RPBE gives orthorhombic BiSn₃Pr₂ (space group Cmmm) (remark: −0.63 eV on another face) a ΔE_O* − ΔE_CO* from RPBE of -0.09 eV.
RPBE gives monoclinic Pd₅Ta (space group C2/m) (slab: large) (remark: +0.26 eV and +0.22 eV on other faces) a ΔE_O* − ΔE_CO* from RPBE of 1.012 eV.